DFT results

* In3AlN3P (space group P3m1), Pb_In (next to 4 N), on 1 of 12 sublattice sites: PBEsol substitution energy E_sub 2.06 eV
* Al2PAs (space group C222), Si substituting for As (site 1 of 2), 1 in 12: HSE06 (remark: doubtful: it includes the strain energy of another functional's geometry) substitution energy E_sub 2.98 eV
* Pb2Sn4S3Se3 (space group P2/m), In_Sn (site 1 of 2), on 1 of 8 sublattice sites: HSE06 (remark: doubtful: it includes the strain energy of another functional's geometry) substitution energy E_sub 0.04 eV
* Ta3Sn (space group Pm-3n), Ru substituting for Sn, 1 in 8: HSE06 substitution energy E_sub -0.27 eV
* Mg5Sc3 (space group Cmmm), Zr_Sc (14-fold site), on 1 of 12 sublattice sites: vdW-DF2 (remark: doubtful: it includes the strain energy of another functional's geometry) substitution energy E_sub 0.23 eV
* ZrTa3C4 (space group Pmmm), Hf_Zr, on 1 of 4 sublattice sites: PBEsol substitution energy E_sub -0.15 eV
* URuSb (space group P-62m), Pt_Ru (next to 3 Sb and 6 U), on 1 of 9 sublattice sites: r2SCAN (remark: doubtful: it includes the strain energy of another functional's geometry) substitution energy E_sub -0.85 eV
* M'-YTaO4, Rh_Y, on 1 of 4 sublattice sites: optB88-vdW (remark: doubtful: it includes the strain energy of another functional's geometry) substitution energy E_sub 9.29 eV
* AuAg2In (space group P4/mmm), Pb_In, on 1 of 8 sublattice sites: r2SCAN+SOC (remark: doubtful: it includes the strain energy of another functional's geometry) substitution energy E_sub 0.78 eV
* TiNiSnS3, As_Sn in a sheet, on 1 of 6 sublattice sites: LDA (remark: doubtful: it includes the strain energy of another functional's geometry) substitution energy E_sub 0.34 eV
* HfSTe (space group P-3m1), I_Te, on 1 of 8 sublattice sites: optB88-vdW (remark: doubtful: it includes the strain energy of another functional's geometry) substitution energy E_sub -0.41 eV
* LaTaN2O (space group Pmc2_1), Zr_La (8-fold site), on 1 of 8 sublattice sites: MACE-MPA-0+D3(BJ) (machine-learned potential) (remark: doubtful) substitution energy E_sub 1.39 eV
* P, O_P in a sheet, on 1 of 48 sublattice sites: MACE-MPA-0 (machine-learned potential) (remark: doubtful: it relaxed to a cell whose proportions differ from the given one's by over 8%) substitution energy E_sub -0.90 eV
* Sb6S2Te7 (space group C2/m), P substituting for Te (site 2 of 4), 1 in 21: r2SCAN+D3(BJ) (remark: doubtful: the cells may differ in a second way, such as a distortion that only some of them made, so their differences needn't come from the stated change) substitution energy E_sub 0.91 eV
* Cs2PdBi2 (space group C2/c), Rb_Cs (18-fold site), on 1 of 12 sublattice sites: rev-vdW-DF2 (remark: doubtful: it includes the strain energy of another functional's geometry) substitution energy E_sub 0.21 eV
* MgBi2O6 (space group P42/mnm), Li substituting for Bi, 1 in 8: vdW-DF (remark: doubtful: it includes the strain energy of another functional's geometry) substitution energy E_sub 3.02 eV
* Zr3Zn3N (space group Fd-3m), Si_Zn (12-fold site), on 1 of 12 sublattice sites: MACE-MPA-0 (machine-learned potential) substitution energy E_sub -0.50 eV
* CaMg5Pt6 (space group Cmmm), Cd_Mg (site 2 of 3), on 1 of 15 sublattice sites: HSE06 (remark: doubtful: it includes the strain energy of another functional's geometry) substitution energy E_sub 0.75 eV
* Fe4GaAl3 (space group Pmmm), Os substituting for Fe (next to 8 Al), 1 in 16: PBEsol substitution energy E_sub 0.14 eV
* CaCo6As4 (space group P-6m2), Ni_Co (11-fold site), on 1 of 18 sublattice sites: PET-OMat-S (machine-learned potential) substitution energy E_sub -0.04 eV
* TaW2Mo3 (space group P4/mmm), V substituting for Ta, 1 in 4: r2SCAN+SOC (remark: doubtful: it includes the strain energy of another functional's geometry) substitution energy E_sub 0.32 eV
* Ba2Pd5B4 (space group C2/m), C_B (9-fold site), on 1 of 12 sublattice sites: PBEsol substitution energy E_sub 0.79 eV
* Co3PtAl4 (space group P4/mmm), Si_Al, on 1 of 16 sublattice sites: BEEF-vdW (remark: doubtful: it includes the strain energy of another functional's geometry) substitution energy E_sub 0.52 eV
* In3GaSe4 (space group R3m), Te substituting for Se (site 3 of 4), 1 in 16: SOGGA11 (remark: doubtful: it includes the strain energy of another functional's geometry) substitution energy E_sub 0.13 eV